First-principles data

At the HSE06 level, F on O's site in monoclinic ZrO2 [P21/c] (charge 0, spin 1/2, on the O site with 3 Zr at a mean 2.09 Å, about C1 symmetry, nucleus: Zr with 7 O at 2.03 to 2.29 Å, 3.95 Å from the atom with the most spin) (remark: hardly checked against measurements for such a metal; much of the isotropic part may be the PAW potential's error; the isotropic part is numerically unsure by about 3 MHz; the orbital term is left out, and may be large; the isotropic part lacks core polarization) shows an isotropic ⁹¹Zr hyperfine coupling a of 6.01 MHz.
At the HSE06 on r2SCAN+rVV10 geometries level, Ba-doped polar orthorhombic HfO2 (Pca2₁) with Ba on 9.38% of cation sites and charge-compensating vacancies on 4.69% of O sites (stress-free boundary conditions, one quasirandom Hf29Ba3O61 simulation cell, whole-cell polarization switching that swaps polar and spacer layers) (remark: a more distorted form of the stress-free polar phase is lower; includes an atom's hop to another site; another path to the same state is lower) shows a theoretical band gap (at the transition state) of 5.43 eV.
At the LAK on r2SCAN geometries level, an O atom (bonded to 2 In and 1 Ga at 1.81 to 2.18 Å) in amorphous InGaZnO4 with a low mass density of 5.24 g cm⁻³ (quenched, defect-free, sample ID 4) (remark: such values missed their lab check; a learned potential made the glass) shows a quadrupole coupling C_Q of ¹⁷O of 3.48 MHz.
At the r²SCAN level, near-interfacial V_O in model 2 of an amorphous SiO2/InGaZnO4 bilayer, both layers amorphous (a-SiO2 side, 0.5 Å from interface 2, local coordination 1 Si + 2 Zn) (remark: one site in one model; a metastable level in HSE06; includes a wider rearrangement of the stack; the same calculation in HSE06 missed its lab check) shows a transition level above valence band of amorphous InGaZnO4 (+1/0) of 1.29 eV.
According to PBEsol + Boltzmann transport with a constant mean free path, AuMg3 [P-3c1, #165] (cell and coordinates from the r²SCAN meta-GGA) (remark: the same calculation in r2SCAN missed its lab check; a component's sign depends on the scattering that is assumed) has an ordinary weak-field Hall coefficient at 295 K (negative if electron-like) (field along a) of 1.23 ×10⁻¹⁰ m³/C, an ordinary weak-field Hall coefficient at 295 K (negative if electron-like) (field along c) of -0.511 ×10⁻¹⁰ m³/C and an ordinary weak-field Hall coefficient at 295 K (negative if electron-like) (averaged over directions) of 0.651 ×10⁻¹⁰ m³/C.
According to RPBE ΔSCF on r2SCAN+rVV10 geometries, a surface Ti atom (bonded to 5 N, and to N of the adsorbate; 0.1 Å below the adsorbate-free surface's top heavy atom) beside intact adsorbed trimethyl(pyrrolidino)silane on TiN(100) (clean surface) (surface concentration Γ = 0.86 nm⁻²) (remark: its lab check passed, but had no case like this; its calibration, in a metal, may not carry over) has a core-level Ti 2p3/2 binding energy (from the Fermi level, calibrated to one measured line) of 454.90 eV.
At the DD-PBE0 on HSE06 geometries level, a F interstitial next to Si-site Sn in α-quartz O2Si (charge 0, spin 1/2, about C1 symmetry, nucleus: Sn with 4 O at 1.90 to 2.07 Å and 1 F at 2.02 Å, part of the defect, 2.07 Å from the atom with the most spin) (remark: HSE06, which gave the structure, may spread the hole too far) shows a net spin on the atom (in its Voronoi cell) of -0.011 electrons.
According to r2SCAN with HSE06 band edges, C-site Sc in 3C-CSi (dopant-favourable growth limit, (Δμ_Sc, Δμ_C) = (-1.22, -0.06) eV with respect to the elements) (remark: not converged with the cell's size; the defect may not keep this charge in a larger cell; an unsure finite-size correction; not checked against measurements) has a formation energy with Fermi level at valence band top (charge +5) of 6.30 eV.
At the r2SCAN+rVV10 level, a single tungsten atom on free-standing graphene with a V2(555-777) defect (remark: not checked against measurements; assumes that the spin changes freely) shows a barrier to pass through the sheet from where it lands of 2.62 eV.
According to binary-encounter-Bethe (BEB) theory on Hartree-Fock orbitals with an ωB97M-V threshold, gaseous TeMe(NCO) (name: (isocyanato)(methyl)tellurium) (remark: not checked against measurements) has a peak total electron-impact ionization cross section of 11.6 Å² and an electron energy at the peak of the ionization cross section of 73 eV.
According to RPBE on r2SCAN geometries, Ta on W's site at the top of the slip by 1/2[1-11] on (110) in W [Im-3m] (remark: not checked against measurements) has a segregation energy (on the site nearest the fault plane, negative if bound) of -0.007 eV.
At the ωB97M-V//ωB97X-D3(BJ) level, the dissociation of CoH(CO)3⁺ into CoH(CO)2⁺ and CO in the gas phase (remark: not checked against measurements; unsure, as CCSD(T) disagrees; the double hybrid and the other functionals disagree) shows a dissociation energy at 0 K of 1.35 eV.